First-principles data

PBEsol ΔSCF on r2SCAN+rVV10 geometries gives a Zr atom (in C4H11N2Zr; bonded to 2 N and C, and to 2 O of the surface) of the adsorbed product of the step O-Zr(NMe2)3* → O-Zr(NMe2)(NMeCH2)* + HNMe2 (earlier: Zr(NMe2)4 binds at O-H and loses NMe2 as HNMe2) on OH-terminated m-ZrO2(-111) (4.5 bridging OH nm⁻²) (coverage 0.75 per nm²) (remark: its lab check passed, but had no case like this; its calibration, in a metal, may not carry over; the product may have lower forms; less sure for a transition metal in a compound) a Zr 3d5/2 core ionization energy (relative to the vacuum level of the surface with no adsorbate, calibrated using one experimental peak) of 184.77 eV. PBEsol on HSE06 geometries gives the aluminum–tantalum complex (Al_{Hf}–Ta_{Hf}) in o-hafnium dioxide (#29) (charge -1, spin 1/2, about C1 symmetry, nucleus: Ta with 7 O at 1.97 to 2.33 Å, part of the defect and with the most spin) (remark: transition-metal guests' couplings missed their lab check; the electron may be partly the host's own; the orbital term is left out, and may be large; the isotropic part lacks core polarization) a ¹⁸¹Ta anisotropic hyperfine parameter b (A∥ = a + 2b) of -70.3 MHz. HISS gives As on Si's site next to Sb on Si's site in diamond cubic Si (Fd-3m) (net spin 1 μB at charge +1 and 0 μB at charge 0) (remark: it has rearranged away from the named sites; the pair isn't bound at some charges; this method missed its lab check) a (0/1+) defect level above the top of the valence band of 1.10 eV and a (0/1+) defect level below the bottom of the conduction band of 0.32 eV. r2SCAN+rVV10 predicts that the band of the O-H stretch of hydrogen-bonded OH bonded to Si (one mode per cell) at the reacting site before the step Zr-O-H* + Hf(NMe2)4 → Zr-O-Hf(NMe2)3* + HNMe2 (earlier: ZrCl4 binds at O-H and loses Cl as HCl, then H2O replaces the grafted group's Cl with OH, releasing HCl (three times)) on α-cristobalite SiO2(101) slab bearing 4.9 single silanols (≡Si-OH) per square nanometer of surface (1.6 nm² cell) (remark: such values missed their lab check in r2SCAN+rVV10) has a harmonic wavenumber of 3368 cm^-1 and a harmonic frequency of the deuterated isotopologue (D replacing H) of 2461 cm^-1. ωB97M-V//ωB97X-D3(BJ) gives the gas-phase silylation Co(acac)2 + SiHCl3 → Co(SiCl3)(acac) + Hacac (Hacac: acetylacetone (enol), acac: acetylacetonate) (remark: not checked against measurements) a heat of reaction ΔH at 298 K of 153.4 kJ/mol, a Gibbs free energy change for the reaction at 100 °C and 1 bar of 140.3 kJ/mol, a Gibbs free energy change for the reaction at 200 °C and 1 bar of 137.4 kJ/mol, a Gibbs free energy change for the reaction at 300 °C and 1 bar of 134.6 kJ/mol and a Gibbs free energy change for the reaction at 400 °C and 1 bar of 131.9 kJ/mol. DFT (r2SCAN) predicts that an In atom (bonded to 5 O and 1 H; to 6 O without the defect; 1.95 Å from the defect) at an O vacancy holding two H (charge 0; as two H on metals; the missing O was bonded to 3 In and 1 Ga; nearest metals Ga at 2.1 Å, In at 2.2 Å, In at 2.2 Å, In at 2.3 Å and In at 3.6 Å) in amorphous indium gallium oxide with an atomic In:Ga ratio of 3:1 (remark: not checked against measurements; a learned potential made the glass; with the core hole its sign may differ) has an initial-state chemical shift of the In 1s binding energy from its mean in the defect-free film of -0.10 eV and an initial-state indium 1s core-electron binding energy minus that of the same atom without the defect of -0.06 eV. DFT (PBEsol) predicts that a Pd monomer on Mo(211) (remark: the same calculation in r2SCAN+rVV10 missed its lab check on metal adatoms) has an adsorption energy relative to the free atom (negative = bound) of -5.177 eV. r2SCAN+rVV10 predicts that Ir(111)-supported Sn2 cluster (lowest flat-lying form) has a d_min(Sn-Sn) in the cluster of 3.41 Å, a d_min to surface Ir of 2.68 Å, a Bader charge transfer from the cluster to the support (positive when the cluster loses electrons) of 1.24 e, a net spin magnetization of the cluster by Hirshfeld partitioning of 0.0 Bohr magnetons and an E_adh (vs. isolated cluster at its as-adsorbed geometry, positive if bound) of 8.34 eV. LAK on r2SCAN geometries predicts that an H atom (neighbours Zn at 1.67 Å (which has 3 O), In at 1.87 Å (5 O); nearest O at 2.31 and 2.60 Å) at an O vacancy with one H 4.0 Å away (charge -1; as H on metal; the missing O was bonded to 2 In and 2 Zn; the metals nearest to the vacant site are In at 1.3 Å, In at 1.7 Å, In at 2.8 Å, Zn at 3.8 Å and Ga at 3.8 Å) in amorphous In-Ga-Zn oxide (In:Ga:Zn = 3:1:2) (remark: such values missed their lab check, which had only other elements; a learned potential made the glass; metals trap two of the electrons, and in HSE06 such forms are almost never as stable as charge +1) has a C_Q(²H) of 0.077 MHz and a η (EFG) of 0.16. HSE06+D3(BJ) gives an O vacancy decorated with 2 H atoms in the interfacial region of amorphous SiO2 on monolayer MoS2 (1.8 Å into the amorphous SiO2 from interface 1) (remark: one site in one model; one charge is only metastable; the passivant doesn't stay bonded at the defect; includes a wider rearrangement of the stack; an unsure charge correction; this method missed its lab check) a +4/+2 transition energy above the valence-band top of single-layer MoS2 of -0.23 eV and a +4/0 transition energy above the valence-band top of single-layer MoS2 of -0.60 eV. hybrid DFT (HSE06) gives Ge on Al's site next to Ge on Al's site in alpha-Al2O3 (R-3c) (charge -1, spin 1/2, about C1 symmetry, nucleus: Ge with 6 O at 2.05 to 2.31 Å, part of the defect, 3.43 Å from the atom with the most spin) (remark: this charge is never the stable one; the isotropic part lacks core polarization) a ⁷³Ge Fermi contact hyperfine interaction of -5.23 MHz and a ⁷³Ge axial hyperfine parameter b (defined by A∥ = a + 2b) of -0.06 MHz. ωB97M-V/C-PCM//B3LYP-D4 gives aqueous acid hydrolysis (H3O⁺) of the Si-O bond joining Si(OH)3 and OSi(CH3)3 in a silylated-oxide or low-k-film cluster model (3 further explicit waters, etchant at 1 mol/L, associative path) (remark: this method missed its lab check; in ωB97M-V/SMD it lies below a neighboring minimum, so is no barrier from that side; probably too high, as the hydronium must stay beside the bond) a Gibbs free energy of the first transition state (Si-O bond formation and 2 H transfers) relative to the separated reactants at 25 °C of 79.4 kJ/mol. DD-RSH-CAM gives tin substituting for phosphorus in ordered Ga0.25Al0.75P (#215) (an ordered alloy) (remark: this method missed its lab check on levels) a no-phonon line energy for electron trapping by the defect in charge state 0 of 1.29 eV, a relaxation energy for electron capture in charge state 0 of 0.31 eV, an average phonon energy for electron capture in charge state 0 of 39 meV, a HR factor S, lower limit (e⁻ capture, charge state 0) of 8.0, a configuration-coordinate crossing-point barrier for electron capture by the 0 charge state of 0.76 eV and a vertical emission energy for radiative electron capture by the 0 state of 0.97 eV. r2SCAN with HSE06 band edges predicts that the titanium interstitial in ordered In0.25Al0.75As (#215) (an ordered alloy) (remark: a lower state may be missing; less sure for a partly filled d or f shell) has a (1+/2+) defect level above the top of the valence band of 0.68 eV and a (1+/2+) defect level below the bottom of the conduction band of 1.47 eV. PBEsol on HSE06 geometries predicts that the phosphorus–vacancy complex (P_{Ge}–V_{Ge}) in α-germanium (at the measured lattice, charge 0, spin 1/2, about Cs symmetry, nucleus: Ge with 4 Ge at 2.45 to 2.46 Å, 4.16 Å from the atom with the most spin) (remark: probably depends on the cell's size; sensitive to the k-mesh) has a Voronoi atomic spin population ρ of 0.029 electrons. PBEsol on r2SCAN geometries predicts that Ga migration by the vacancy mechanism in TiSi2 (Cmcm) (on Si's site, paired with a vacancy of Si, axes a < c < b, rich limits set by the pure elements or spontaneous vacancies, ignoring other compounds) (remark: the same calculation in r2SCAN missed its lab check; diffusion in real samples may be far faster) has an activation energy of diffusion with equilibrium vacancies, Ti-rich of 0.84 eV and an activation energy of diffusion with equilibrium vacancies, Si-rich of 1.85 eV. harmonic transition-state theory on r2SCAN+rVV10//rev-vdW-DF2 gives the surface reaction OC(O)CC(O)O_ads → CC(O)O_ads + CO2_ads over Pt(111) (remark: the same calculation in rev-vdW-DF2 missed its lab check on barriers) a log10 of the forward rate coefficient in s⁻¹ at 200 °C of 5.9, a log10 of the forward rate coefficient in s⁻¹ at 300 °C of 7.3, a log10 of the forward rate coefficient in s⁻¹ at 400 °C of 8.3 and a log10 of the reverse rate constant in s⁻¹ at 300 °C, per site at unit coverages of -3.2. r2SCAN+rVV10 predicts that a 5-atom Ti cluster on bare rutile TiO2(110) (lowest heaped or upright form) (remark: depends on the slab's thickness) has a d_min(Ti-Ti) in the cluster of 2.60 Å, a d_min to surface O of 1.82 Å, a Bader charge transfer from the cluster to the support (positive when the cluster loses electrons) of 4.62 e, a net spin magnetization of the cluster by Hirshfeld partitioning of 2.3 Bohr magnetons and an E_adh (vs. isolated cluster at its as-adsorbed geometry, positive if bound) of 16.47 eV. r2SCAN-D4/SMD//B3LYP-D4 with 12 explicit outer waters gives the aqueous equilibrium [Fe(C2H7NO)(H2O)4]²⁺ + C2H7NO ⇌ [Fe(C2H7NO)2(H2O)2]²⁺ + 2 H2O (ligand, in any protonation state: ethanolamine) (remark: the same calculation in ωB97M-V/SMD missed its lab check; the method's mean absolute error on like measurements is 2.9 log units) a base-10 logarithm of the binding constant K at 25 °C of 0.0. ωB97X-D3(BJ) gives the reactant complex (RC) of the protolysis InCl3(g) + H2O2(g) → In(OOH)Cl2(g) + HCl(g) (singlet) an entropy with respect to the infinitely separated reactants (298 K, 1 bar) of -143.4 J/(mol K) and a sum of Hirshfeld atomic charges Σq over the fragment from reactant 1 of -0.14 e. optB88-vdW//rev-vdW-DF2 gives the reaction SiHCl3* → SiHCl2* + Cl* on Si-terminated Mo3Si(110) precovered with 3.0 CO per nm² (1.35 nm² cell) (remark: the same calculation in rev-vdW-DF2 missed its lab check on clean surfaces' barriers; any barrier to entering the layer is left out; DFT didn't follow the whole path) a transition-state energy relative to the gas-phase reactant of -0.53 eV. PBEsol (partly with r2SCAN force constants) + T-matrix and Boltzmann transport predicts that the hydrogen interstitial in cubic zinc monoselenide (charge +1, no free-carrier scattering, 1e20 defects/cm³, 300 K, relaxation-time approximation) (remark: the same calculation in r2SCAN missed its lab check on dopants that give free carriers; the defect's scattering is probably a little low; rough, as an atom is too loosely held to be harmonic) has a vibrational frequency below which modes carry 50% of the phonon heat flux of 1.5 THz and a MFP at the 50% point of the phonon thermal conductivity accumulation function of 57 nm. PBEsol + Landauer transport gives Ag substituting for Al at the (112)[1-10] symmetric tilt grain boundary in θ-CuAl2 (1.21 solute atoms per nm²) (remark: the same calculation in r2SCAN missed its lab check on pure metals' clean boundaries; may include another fault beside the boundary; a lower structure may exist; may not be converged) a solute-induced increase in specific grain boundary resistance of 0.015 fΩ m², a specific resistance of 0.531 fΩ m², a mean probability of electron backscattering at the interface of 35.3 % and an area-normalised Landauer conductance, G/A of 0.6646 ×10¹⁵ S/m². G0W0@ωB97X-D3(BJ)//ωB97X-D3(BJ) gives gaseous Pt(OAc) (name: (acetato)platinum) (remark: not checked against measurements) an E_B of occupied level 19 (numbered from the HOMO, degenerate levels grouped) of 24.2 eV, an E_B of occupied level 20 (numbered from the HOMO, degenerate levels grouped) of 30.1 eV and an E_B of occupied level 21 (numbered from the HOMO, degenerate levels grouped) of 33.2 eV. r2SCAN ΔSCF on r2SCAN+rVV10 geometries gives a Cl atom (bonded to 2 In of the surface) of reacted SiH2Cl2 (split into ClH2Si (on O) and Cl (on In)) on clean (111) facet of bixbyite-structured In2O3 (coverage 0.56 per nm²) (remark: not checked against measurements; other products may be lower) a ΔBE(Cl 2p3/2) vs. Cl bonded to Si in SiH2Cl2(g) of -3.08 eV, a Cl 2p3/2 binding-energy shift excluding final-state relaxation, relative to Cl bound to Si in gaseous SiH2Cl2 of -1.06 eV and a Cl 2p3/2 core-level shift minus its initial-state part, relative to Cl bonded to Si in gas-phase SiH2Cl2 of -2.02 eV. LC-ωPBE-D3(BJ)/SMD//B3LYP-D4 gives the aqueous cleavage of the Si-H bond of SiH(SiH3)F-H (a cluster model of silicon) by F⁻ (3 further explicit waters, etchant at 1 mol/L, associative path) (remark: this method missed its lab check) a Δ‡G at 25 °C (greatest increase from the reactants or any preceding local minimum) of 97.9 kJ/mol and a log10 of the Eyring rate constant per bond (s⁻¹) at 25 °C and 1 M etchant of -4.4. DFT (r2SCAN) predicts that an O atom (bonded to 1 In, 1 Ga and 2 Zn; 2.82 Å from the defect) at an O vacancy holding two H (charge +2; as one H on metal and a hydroxyl; the missing O was bonded to 2 In and 2 Zn; nearest metals Zn at 1.9 Å, In at 2.2 Å, In at 2.5 Å, Zn at 2.6 Å and Ga at 3.3 Å) in amorphous In-Ga-Zn oxide (In:Ga:Zn = 1:1:2) (remark: such values missed their lab check; a learned potential made the glass; the sign means little, as η is near 1) has a NQCC C_Q for ¹⁷O of -1.61 MHz and a η (EFG) of 0.99. HSE06 on r2SCAN+rVV10 geometries gives an α-In2Se3-type monolayer of AlInS3 (S-Al-S-In-S from the bottom) (the polar form is the one with its fourfold metal below, uniform polarization reversal at fixed lattice) (remark: not checked against measurements; not at this method's own saddle) a polar-to-reversed switching barrier of 277.71 meV per 5-atom cell. PBE0-D4//rev-vdW-DF2 predicts that solid Ag3(C5HF6N2)3 (C5HF6N2 has SMILES FC(F)(F)c1cc(C(F)(F)F)[n-]n1) (molecular crystal, space group P-1, 2 formula units per primitive cell, an ordered model of a disordered crystal) (remark: the same calculation in rev-vdW-DF2 missed its lab check on differences between like compounds; melting and decomposition are ignored; this method overstates metal-organics' vapor pressures, on average over tenfold; a very soft mode may overstate the entropy and pressure) has a log10 of the 25 °C saturation vapor pressure in Pa of -4.7, a log10 of the 100 °C saturation vapor pressure in Pa of 0.7, a log10 of the 150 °C saturation vapor pressure in Pa of 3.2, a log10 of the 200 °C saturation vapor pressure in Pa of 5.1 and a sublimation temperature at 1 Torr vapor pressure of 401 K. r2SCAN+rVV10 + harmonic transition-state theory on rescaled r2SCAN geometries and vibrations predicts that migration of the phosphorus interstitial in niobium disilicide (NbSi2) (#180) (on the way P takes a site of Si and pushes that atom out, in the fastest direction, along [001], under 1 bar each of PH3 and H2, as if the solution stayed dilute and no compound formed) (remark: not checked against measurements; one saddle of the network is mostly a move of host atoms, with an assumed prefactor) has a log10 P (permeability in atoms/m/s, T = 100 °C) of -25.8, a log10 P (permeability in atoms/m/s, T = 400 °C) of -4.3 and a log10 P (permeability in atoms/m/s, T = 800 °C) of 5.8. hybrid DFT (HSE06) gives gold substituting for silicon in 4H-carborundum (4H polytype, charge -2, spin 1/2, on the hexagonal site of Si, about Cs symmetry, nucleus: C with 4 Si at 1.87 to 1.90 Å, 4.76 Å from the atom with the most spin, mean of 2 alike) a carbon-13 contact hyperfine coupling of 13.7 MHz, a b(¹³C) (where A∥ = a + 2b) of 5.12 MHz, a Voronoi atomic spin population ρ of 0.043 electrons, a s-orbital spin population in the atom's PAW sphere of 0.003 electrons and an atomic p spin population ρ_p (PAW sphere) of 0.027 electrons. HSE06 at r2SCAN's lattice gives the beryllium–vacancy complex (Be_{Al}–V_{As}) in zinc-blende aluminium arsenide (charge -1, Cs symmetry, local vibrational mode: the 2nd highest of 3) a harmonic mode frequency ω (64-site supercell, Brillouin zone sampled at one point) of 547 cm^-1.